First-principles data

With DFT-LDA, we obtain for rock salt GaN with Yb on 8.33% of the cation sites (stress-free, one quasi-random Ga44Yb4N48 cell) (remark: not checked against measurements) a lattice constant a of 4.239 Å. With r²SCAN, we obtain for wurtzite GaN with Zn on 8.33% of the cation sites and Ti on 8.33% of the cation sites (stress-free, one quasi-random Ga40Zn4Ti4N48 cell) (remark: not checked against measurements) a lattice constant a of 3.203 Å and a lattice constant c of 5.185 Å. Calculations on polar orthorhombic (Pca21) ZrO2 with N on 3.12% of the anion sites and compensating vacancies on 1.56% of the O sites (stress-free, Zr32O61N2 cell) with DFT-LDA (remark: not checked against measurements) yield a lattice constant a of 5.208 Å, a lattice constant b of 5.020 Å and a lattice constant c of 5.051 Å. With r²SCAN+rVV10, we obtain for a TiO$_{2}$/SiO$_{2}$ superlattice (rutile phase, (001) stacking) (5 and 1 cation planes in turn, stress-free, space group C2/m, the ideal rutile cell's axes a ≤ b) (remark: not checked against measurements) a lattice constant a of 4.518 Å, a lattice constant b of 4.518 Å, a lattice constant c of 2.913 Å, a volume per formula unit of 29.73 Å³ and a largest deviation of a cell angle from 90° of 0.1 degrees.